## V$_2$TiWO$_8$ (space group C2/m), [100] axis strained uniaxially by +3%
DFT (PBE) results
maximum distance from V to its first-shell neighbors: 2.029 angstrom
mean ε$_{trans}$: -1.120 %

## CoVO4 (space group Cmmm)
DFT (PBEsol) results
maximum distance from V to its first-shell neighbors: 1.879 angstrom

## VTa$_3$O$_{10}$ (space group Amm2), (100)-plane biaxial strain: +0.75%
DFT (PBE) results
maximum distance from V to its first-shell neighbors: 1.973 angstrom
(100) out-of-plane strain: -0.060 %

## NbV$_2$TiO$_8$ (space group Pm), (010)-plane biaxial strain: -1%
DFT (PBEsol) results
maximum distance from V to its first-shell neighbors: 1.990 angstrom
(010) out-of-plane strain: 0.603 %

## V2TaNbO8 (space group Immm), -0.8% uniaxial strain along [001]
DFT (PBE) results
maximum distance from V to its first-shell neighbors: 2.018 angstrom
mean ε$_{trans}$: 0.131 %

## Al3V3N8 (space group Pm), +1.5% biaxial strain in the (100) plane
DFT (PBEsol) results
maximum distance from V to its first-shell neighbors: 2.197 angstrom
(100) out-of-plane strain: -1.313 %

## VMgNaO$_4$ (space group Cmcm), [001] axis strained uniaxially by +1%
DFT (PBEsol) results
maximum distance from V to its first-shell neighbors: 1.750 angstrom
mean ε$_{trans}$: -0.232 %

## VTi3Si4 (space group Pmmm), +0.5% biaxial strain in the (001) plane
DFT (PBEsol) results
maximum distance from V to its first-shell neighbors: 2.795 angstrom
(001) out-of-plane strain: -0.458 %